PbRe2O8 [P31m] by HSE06 -> computed minimum direct band gap 5.05 eV, bandgap calculated with spin–orbit coupling (SOC) 4.76 eV, computed direct gap E_g,dir with spin-orbit coupling included 4.76 eV